DFT results

We ran r2SCAN on the H-O pair (interstitial H and interstitial O) in Co (Fm-3m) (108-site supercell, 5.00 Å apart, sharing no host neighbours, H beside 6 Co, O beside 6 Co) and found that its H site moment, m(H) is 0.02 Bohr magnetons and its O site moment, m(O) is 0.17 Bohr magnetons.